DFT results

monoclinic hafnium dioxide, complex formed by a Mg atom occupying a Hf lattice site and an O vacancy, at the O site with 4 Hf neighbors (average distance 2.20 Å), spin moment 1 μB in the -1 charge state and 0 μB in the -2 charge state, with the -1 charge state in a metastable structure
functional: DD-r2SCAN
remark: such values missed their lab check
vertical photoluminescence energy for electron capture at charge -1: 0.73 eV
optical ionization energy (vertical) for electron detrapping from charge -2: 2.78 eV